Computed values

crystal, symmetry, system, method, result
copper manganese antimonide (CuMnSb), I-4m2, uniaxial strain ∥ [001]: +2%, PBEsol, lattice constant a 4.213 Å; cell length c 6.057 Å; volumetric mass density 7.421 g/cc; average nearest-neighbour interatomic distance 2.594 Å; distance from antimony to the closest atom in its first coordination shell 2.594 Å; first-shell Sb bond distance (max.) 2.594 Å
barium hafnium oxide (Ba2HfO4), I4/mmm, -, HSE06@PBE, computed energy band gap 4.98 eV
AgCu2Ge, Pm, -1.5% uniaxial strain along [010], PET-OMAD-S (machine-learned potential), atomic volume 13.9 A^3/atom
vanadium arsenide (VAs), Pnma, fixed FeAs cell, PBEsol, average nearest-neighbour interatomic distance 2.320 Å; avg. NN distance at the V site (6 neighbors) 2.412 Å